Simulation summary

r2SCAN gives substitutional lead on the silver site in Rb2AgBr3 [Pnma, No. 62] (1 in 8) a computed maximum bandgap in the neighbourhood of the Fermi energy of 2.279 eV and a computed E_LUMO − E_HOMO of 0.937 eV.
r2SCAN-L predicts that a neutral oxygen interstitial defect in ScPd5In4 [P4/mmm, No. 123] (40-atom cell) has a density of states within about 0.4 eV of the Fermi energy of 0.382 states/eV per atom.
r2SCAN predicts that Cr2AuSe4 [Fd-3m, No. 227] has a density of states within about 0.4 eV of the Fermi energy of 0.337 states/eV per atom, a DOS spin polarization near EF of 37.15 %, a GH of 19.38 GPa, an aggregate Young's modulus Y (VRH) of 53.79 GPa, a C11 of 99.14 GPa and a C12 of 70.18 GPa.
r2SCAN predicts that a neutral copper-site vacancy in A-site-ordered perovskite YV4Cu3O12 (40-atom cell, from the pure elements) (remark: doubtful) has an energy of formation of 0.32 eV.
r2SCAN predicts that substitutional boron on the carbon site (next to 4 Nb and 1 Ta) in TaNbC2 [P-3m1, No. 164] (1 in 16) (remark: doubtful) has a density of states within about 0.4 eV of the Fermi energy of 0.361 states/eV per atom.
r2SCAN+D3(BJ) predicts that a neutral chlorine-site vacancy in ScHCl [R-3m, No. 166] (24-atom cell, from the pure elements) has an energy of formation of 4.65 eV.
r2SCAN predicts that a neutral tantalum-on-zirconium antisite defect in a sheet of Zr2TaS6 (27-atom cell) has an average displacement of first-nearest-neighbor atoms away from the defect site of -0.081 Å.
HSE06 gives the (110) surface of TiWMoAl [F-43m] (4.4 Å film) a WF of 4.57 eV.